ordered Hf0.5Ti0.5O2 [P2/c, monoclinic] / DFT (PBE) / theoretical density: 6.215 g/cc / mean nearest-neighbour (NN) spacing: 1.962 Å / a: 5.502 Å / length of lattice vector b: 5.512 Å / unit-cell parameter c: 5.799 Å / β (conventional cell): 118.1 °; vs expt.: Hf0.5Ti0.5O2 (Pbcn): density 7.21 g/cm³
HfSi2N4 [Pm, monoclinic] / DFT (PBEsol) / theoretical density: 5.650 g/cc / mean nearest-neighbour (NN) spacing: 1.777 Å / a: 7.803 Å / length of lattice vector b: 3.057 Å / unit-cell parameter c: 7.895 Å / β (conventional cell): 114.9 °
ZnMgCdO3 [P1, triclinic] / DFT (r2SCAN) / theoretical density: 5.226 g/cc / mean nearest-neighbour (NN) spacing: 1.997 Å / a: 5.825 Å / length of lattice vector b: 5.827 Å / unit-cell parameter c: 6.354 Å / average distance between Zn and its 4 nearest neighbours: 2.014 Å
Cs2SnPbBr6 [P4/mmm] / DFT (r2SCAN) / theoretical density: 4.367 g/cc / mean nearest-neighbour (NN) spacing: 3.169 Å / average distance between Pb and its 6 nearest neighbours: 2.963 Å / average distance between Sn and its 6 nearest neighbours: 2.920 Å
ordered ScHf2.5Zr0.5N [Amm2, orthorhombic] / DFT (PBEsol) / theoretical density: 10.15 g/cc / mean nearest-neighbour (NN) spacing: 2.352 Å / a: 9.503 Å / length of lattice vector b: 3.165 Å / unit-cell parameter c: 11.98 Å / average distance between Zr and its 2 nearest neighbours: 2.405 Å
Sn3S4TeSe [P3m1, trigonal] / PBE+D3(BJ) / theoretical density: 5.265 g/cc / mean nearest-neighbour (NN) spacing: 2.650 Å / a: 3.747 Å / unit-cell parameter c: 17.92 Å / average distance between Se and its 3 nearest neighbours: 2.699 Å / average distance between Te and its 3 nearest neighbours: 2.906 Å
ordered Zn0.75Cd0.25Te [P-43m, cubic] / DFT (PBEsol) / theoretical density: 5.814 g/cc / mean nearest-neighbour (NN) spacing: 2.653 Å / a: 6.161 Å / average distance between Zn and its 4 nearest neighbours: 2.636 Å / average distance between Cd and its 4 nearest neighbours: 2.768 Å
ordered Zn0.5Cd0.5Al2O4 [Amm2, orthorhombic] / DFT (PBEsol) / theoretical density: 5.391 g/cc / mean nearest-neighbour (NN) spacing: 1.933 Å / a: 9.634 Å / length of lattice vector b: 2.831 Å / unit-cell parameter c: 9.343 Å / average distance between Zn and its 6 nearest neighbours: 2.177 Å
SnZrHf2S8 [C2/m, monoclinic] / DFT (PBE) / theoretical density: 4.765 g/cc / mean nearest-neighbour (NN) spacing: 2.566 Å / a: 12.81 Å / length of lattice vector b: 7.347 Å / unit-cell parameter c: 7.462 Å / β (conventional cell): 125.2 °
VMgSbO6 [Cm, monoclinic] / DFT (PBEsol) / theoretical density: 4.636 g/cc / mean nearest-neighbour (NN) spacing: 1.838 Å / a: 9.521 Å / length of lattice vector b: 3.716 Å / unit-cell parameter c: 6.560 Å / β (conventional cell): 115.2 °
CrWO6 [Pmma, orthorhombic] / DFT (PBEsol) / theoretical density: 5.053 g/cc / mean nearest-neighbour (NN) spacing: 1.732 Å / a: 7.175 Å / length of lattice vector b: 3.610 Å / unit-cell parameter c: 8.421 Å / average distance between Cr and its 5 nearest neighbours: 1.757 Å
SnPbSr3Ba3O2 [P-4m2, tetragonal] / DFT-LDA / theoretical density: 6.047 g/cc / mean nearest-neighbour (NN) spacing: 2.790 Å / a: 5.225 Å / unit-cell parameter c: 10.39 Å / average distance between Sr and its 2 nearest neighbours: 2.566 Å / average distance between Ba and its 2 nearest neighbours: 2.651 Å
Ni3Fe6RuIr2 [Cmmm, orthorhombic] / DFT (PBEsol) / theoretical density: 11.75 g/cc / mean nearest-neighbour (NN) spacing: 2.443 Å / a: 4.230 Å / length of lattice vector b: 12.69 Å / unit-cell parameter c: 5.248 Å / average distance between Ru and its 10 nearest neighbours: 2.561 Å
Au3IrAgPt [P4mm, tetragonal] / DFT-LDA / theoretical density: 19.02 g/cc / mean nearest-neighbour (NN) spacing: 2.744 Å / a: 2.778 Å / unit-cell parameter c: 12.29 Å / average distance between Ag and its 12 nearest neighbours: 2.823 Å / average distance between Ir and its 12 nearest neighbours: 2.759 Å
ordered Ga0.5Al0.5Sb0.75As0.25 [R3m, rhombohedral] / DFT (PBE) / theoretical density: 4.617 g/cc / mean nearest-neighbour (NN) spacing: 2.615 Å / a: 4.335 Å / unit-cell parameter c: 42.01 Å / average distance between Sb and its 4 nearest neighbours: 2.670 Å / average distance between As and its 4 nearest neighbours: 2.573 Å
LaScYSbO6 [R3] / DFT (PBE) / theoretical density: 5.427 g/cc / mean nearest-neighbour (NN) spacing: 2.207 Å / a: 5.891 Å / unit-cell parameter c: 14.98 Å / average distance between Y and its 6 nearest neighbours: 2.307 Å / average distance between Sb and its 6 nearest neighbours: 2.330 Å
ordered Na0.5Li0.5Ta0.5Nb0.5O3 [R3, rhombohedral] / DFT (PBE) / theoretical density: 5.682 g/cc / mean nearest-neighbour (NN) spacing: 1.983 Å / a: 5.389 Å / unit-cell parameter c: 13.94 Å / average distance between Ta and its 6 nearest neighbours: 2.014 Å / average distance between Nb and its 6 nearest neighbours: 2.010 Å
Sn2Si2Ge3C [R3m] / DFT (PBE) / theoretical density: 4.873 g/cc / mean nearest-neighbour (NN) spacing: 2.301 Å / a: 3.967 Å / unit-cell parameter c: 39.27 Å / average distance between Ge and its 4 nearest neighbours: 2.502 Å / average distance between C and its 4 nearest neighbours: 2.263 Å
Li4SO3 [P3m1, trigonal] / DFT (PBE) / theoretical density: 2.175 g/cc / mean nearest-neighbour (NN) spacing: 1.921 Å / a: 3.417 Å / unit-cell parameter c: 8.141 Å / average nearest-neighbor distance for oxygen atoms: 1.630 Å / average nearest-neighbor distance for sulfur atoms: 1.780 Å
ordered Cd0.25Hg0.75S [P-43m, cubic] / DFT (PBEsol) / theoretical density: 6.897 g/cc / mean nearest-neighbour (NN) spacing: 2.537 Å / a: 5.875 Å / average distance between Hg and its 4 nearest neighbours: 2.549 Å / average distance between Cd and its 4 nearest neighbours: 2.530 Å
Bi3Fe4V4As [P-43m, cubic] / DFT (r2SCAN) / theoretical density: 9.671 g/cc / mean nearest-neighbour (NN) spacing: 2.474 Å / a: 5.788 Å / average distance between As and its 4 nearest neighbours: 2.407 Å / average distance between Bi and its 4 nearest neighbours: 2.541 Å
ordered In0.25Al0.75P [Cm, monoclinic] / DFT (PBE) / theoretical density: 3.000 g/cc / mean nearest-neighbour (NN) spacing: 2.402 Å / a: 14.71 Å / length of lattice vector b: 3.960 Å / unit-cell parameter c: 6.862 Å / β (conventional cell): 117.7 °
Nb8CN5 [C222, orthorhombic] / DFT-LDA / theoretical density: 8.430 g/cc / mean nearest-neighbour (NN) spacing: 2.139 Å / a: 6.159 Å / length of lattice vector b: 8.591 Å / unit-cell parameter c: 6.144 Å / average distance between N and its 6 nearest neighbours: 2.169 Å
RuTaTi2O8 [Immm, orthorhombic] / DFT (PBEsol) / theoretical density: 6.524 g/cc / mean nearest-neighbour (NN) spacing: 1.962 Å / a: 5.879 Å / length of lattice vector b: 6.544 Å / unit-cell parameter c: 6.691 Å / average distance between Ru and its 6 nearest neighbours: 2.015 Å